DFT results

hexagonal YTlSe₂ in P6₃/mmc, hexagonal, +2% equibiaxial strain in (0001) / r2SCAN / lattice parameter a: 4.242 angstrom / c: 15.34 angstrom / ρ_calc: 6.268 g/cc / ⟨dNN⟩: 3.012 angstrom / minimum first-shell coordination distance d_min of Y: 2.900 angstrom / d_max from Y to its first coordination shell: 2.900 angstrom; vs expt.: unstrained YTlSe2 (monoclinic): density = 6.34 g/cm³ (X-ray)
cubic Ba₂RuAlO₆ in Fm3̄m, cubic, [110]–[001] shear strain: +3% / SevenNet-l3i5 (machine-learned potential) (remark: not the ground state) / lowest ω_opt(Γ) (< 0 if imaginary): 126.5 cm^-1
cubic MgTiRuIr in F4̄3m, cubic, -2% equibiaxial strain in (111) / PBEsol / mean atomic volume: 14 Å3/atom
rhombohedral NiSnSb in R3̄m, rhombohedral / HSE06 / calculated band-gap energy: 0.0 eV